compound	system	functional	remark	initial-state Zn 2p binding-energy shift from the perfect crystal (one atom 1.1 Å from the defect's centre) [eV]	initial-state Zn 2p binding-energy shift from the perfect crystal (mean over 2 atoms 3.1 Å from the defect's centre) [eV]	initial-state Zn 2p binding-energy shift from the perfect crystal (one atom 3.2 Å from the defect's centre) [eV]	initial-state Zn 2p binding-energy shift from the perfect crystal (one atom 3.4 Å from the defect's centre) [eV]	initial-state Zn 2p binding-energy shift from the perfect crystal (mean over 2 atoms 3.5 Å from the defect's centre, the lower in value of 2 sorts there) [eV]	initial-state Zn 2p binding-energy shift from the perfect crystal (one atom 3.5 Å from the defect's centre, the higher in value of 2 sorts there) [eV]
wurtzite zinc oxide	Cu$_\text{Zn}$-Zn$_\text{i}$ pair, in the q = +1 charge state	r2SCAN	such values missed their lab check, which had only other elements	1.58	0.66	0.74	0.31	0.76	0.89